Calculated properties

Compound, Symmetry, Case, Theory, Result
MgZnO2, "R-3m, rhombohedral", +0.8% axial strain in the [0001] direction, LDA, strain-induced change in total energy 0.551 meV atom⁻¹; σ_uniaxial (tensile > 0) 2.427 GPa
KGe2H3O5, "P1, triclinic", -, MACE-MPA-0 (machine-learned potential), mean atomic volume 15.1 Å3/atom
AgYGaSn, "Pmmm, orthorhombic", -, r2SCAN, E_f -0.45 eV per atom
Ba2SrCa3As6, "R32, rhombohedral", -, PBEsol, polycrystalline transverse sound velocity 2.398 km/s; Debye characteristic temperature from elastic data 256.7 K
BaO2 (barium peroxide), "C2/m, monoclinic", at the lattice parameters of SrO2, r2SCAN, ⟨d_NN⟩ 1.777 Å; average distance from the Ba site to its 8 nearest neighbors 2.681 Å
V5Mo, "P-3m1, trigonal", -1.2% biaxial strain parallel to (0001), HSE06, calculated bandgap 0.00 eV
Mg3ZnO4, "Pm-3m, cubic", -1% biaxial strain parallel to (001), PET-MAD-S 1.6 (machine-learned potential), direction-averaged lattice contribution to the thermal conductivity at room temperature 22.03 W/(m K); lattice thermal conductivity perpendicular to the c axis at room temperature 22.98 W/(m K); c-axis κ_lat at room temperature 20.14 W/(m K); orientation-averaged phonon thermal conductivity at room temperature for isotopically pure material 22.99 W/(m K)
K4SiGeSb4, "I222, orthorhombic", at the lattice parameters of K4SiGeAs4, HSE06, calculated minimum direct band gap 0.753 eV